Task: estimate the GGA-PBE result for V4Ru3Cu9 in P-6m2.
Answer: volume 13.1 Å³/atom

Task: estimate the LDA result for HfSn2SiO8 in Cmm2 (-2.25% uniaxial strain along [010], other dimensions held).
Answer: theoretical band gap 1.87 eV

Q: What does GGA-PBE give for ordered Sc0.25In0.75N in P3m1 (-0.8% (0001) biaxial strain)?
A: The theoretical smallest direct gap is 0.658 eV.

Task: estimate the r²SCAN result for HfVPtSe6 in P3m1 (remark: doubtful: it includes the strain energy of another functional's geometry).
Answer: energy of formation -0.91 eV/atom

Task: estimate the r²SCAN result for ordered Sn0.0625Si0.25Ge0.6875 in Pm (+2% (010) biaxial strain).
Answer: lattice constant a 7.057 Å, lattice constant b 3.972 Å, lattice constant c 13.40 Å, density 4.554 g/cm³, mean distance to the nearest neighbour 2.444 Å and shortest distance from Si to its first shell of neighbours 2.352 Å

Q: What does GGA-PBEsol give for Ti5Ga4 in P63/mcm?
A: The density of states within about 0.4 eV of the Fermi level is 1.057 states/eV per atom.

Task: estimate the PET-OMat-S (machine-learned potential) result for AlTaCSi in R3m.
Answer: energy of formation -0.17 eV/atom

Task: estimate the AM05 result for NaLi5Sb2 in P3m1 (remark: doubtful: it includes the strain energy of another functional's geometry).
Answer: energy of formation -0.56 eV/atom

Task: estimate the GGA-PBE result for BAl2N3 in Immm.
Answer: lowest optical phonon at the zone centre (negative if imaginary) -714.2 cm⁻¹

Task: estimate the LDA result for Mn3FeSi4 in R3.
Answer: density of states within about 0.2 eV of the Fermi level 0.987 states/eV per atom, spin polarisation near the Fermi level -9.23 % and largest spin moment on one atom 0.374 μB

Q: What does GGA-PBEsol give for ordered Sn0.375Si0.625 in P3m1?
A: The energy of formation is 0.14 eV/atom.

Q: What does GGA-PBE give for CuAuNiGa in F-43m?
A: The density is 11.66 g/cm³, the mean distance to the nearest neighbour is 2.620 Å, the lattice constant a is 6.050 Å and the mean distance from the Au site to its 8 nearest neighbours is 2.620 Å.

Task: estimate the rigid-ion Morse (force field) result for rock-salt zinc oxide (+1% uniaxial deformation along [110]).
Answer: energy relative to the unstrained cell 0.802 meV/atom and uniaxial stress, positive in tension 2.818 GPa

Q: What does GGA-PBE give for Pd3Au5 in P4mm?
A: The density is 16.00 g/cm³, the mean distance to the nearest neighbour is 2.838 Å, the lattice constant a is 2.887 Å, the lattice constant c is 16.23 Å and the mean distance from the Pd site to its first shell of neighbours is 2.903 Å.

Q: What does RPBE give for tetragonal perovskite SrNbO3 in I4/mcm (at 5 GPa) (remark: doubtful: it includes the strain energy of another functional's geometry)?
A: The enthalpy relative to the Pm-3m structure is -2.95 meV/atom.

Q: What does r²SCAN0 give for Hf3GeO8 in P-4m2?
A: The theoretical smallest direct gap is 3.673 eV.